{"compound": "FePt", "space_group": "C2/m", "system": "(100) surface, 17.3 Å film", "method": "PBEsol", "density of states within about 0.2 eV of the Fermi level [states/eV per atom]": 0.818, "spin polarisation near the Fermi level [%]": -49.40, "largest spin moment on one atom [μB]": 2.935}
{"compound": "Sr2Ni2As2N(010) surface", "space_group": "C2/m, #12", "system": "4.0 Å film", "method": "r2SCAN+rVV10", "density of states within about 0.2 eV of the Fermi level [states/eV per atom]": 0.559}
{"compound": "magnesium hafnium arsenide (MgHfAs2)", "space_group": "R3m, #160", "system": "(11-20) surface plane, 7.6 Å film", "method": "PBEsol", "density of states within about 0.2 eV of the Fermi level [states/eV per atom]": 0.199}
{"compound": "TaNb2W2Mo intermetallic", "system": "(100) film, about 10 Å thick (on the ordered crystal's own axes), with Al for the outermost Mo", "method": "BLYP", "density of states within about 0.2 eV of the Fermi level [states/eV per atom]": 0.959}
{"compound": "CaPdBi intermetallic", "space_group": "Pnma, #62", "system": "(100) surface plane, 3.7 Å film", "method": "r2SCAN+SOC", "density of states within about 0.2 eV of the Fermi level [states/eV per atom]": 0.645}
{"compound": "Pt3GeBi5(10-10) surface", "space_group": "P31m, #157", "system": "11.4 Å film", "method": "r²SCAN", "remark": "doubtful", "density of states within about 0.2 eV of the Fermi level [states/eV per atom]": 0.418}
{"compound": "Ba2Sr6Au", "space_group": "Fm-3m", "system": "(111) surface, 21.1 Å film", "method": "r²SCAN", "remark": "doubtful", "density of states within about 0.2 eV of the Fermi level [states/eV per atom]": 1.262}
{"compound": "AgZnGa intermetallic", "system": "(11-20) film, about 9 Å thick", "method": "HSE06", "remark": "doubtful", "density of states within about 0.2 eV of the Fermi level [states/eV per atom]": 0.259}